{"formula": "YNiZnSi2", "sg": "I-4m2", "xc": "MACE-MPA-0 (machine-learned potential)", "enthalpy of formation [eV atom⁻¹]": -0.66}